Calculated properties

DFT (r2SCAN) run on amorphous-phase InGaZnO4, O atom (bonded to 2 In, 1 Ga and 1 Zn; 3.56 Å from the defect) at interstitial H (charge -1; as a hydroxyl; nearest metals In at 2.6 Å, Zn at 2.6 Å, Ga at 2.7 Å, In at 2.7 Å and In at 2.7 Å) (remark: such values missed their lab check; a learned potential made the glass; metals trap two of the electrons, and in HSE06 such forms are almost never as stable as charge +1) finished: quadrupole coupling C_Q of ¹⁷O = 1.75 MHz, field-gradient asymmetry η = 0.30
ωB97M-V//ωB97X-D3(BJ) run on dissociative electron attachment to gas-phase BCl2(OSiH3) yielding Cl⁻ and BCl(OSiH3) (remark: not checked against measurements) finished: thermochemical threshold energy at 0 K = 1.63 eV
DFT (r2SCAN) run on a regular O atom near the interface of SiO2 on the polar faces of 4H-SiC, 0.9 Å into the amorphous SiO2 from interface 1, the Si face, (0001), of 4H-SiC against SiO2, total charge +1, reaction: H in a bond of the channel → H on the interface's O (remark: one path at one site in one model; not checked against measurements) finished: forward barrier = 0.63 eV, reverse barrier = 1.55 eV, reaction energy (final less initial state) = -0.93 eV
rev-vdW-DF2 run on H2O/RuSi(110) (CsCl-type, Ru/Si-terminated) (remark: this method missed its lab check) finished: adsorption energy (negative if bound) = -0.44 eV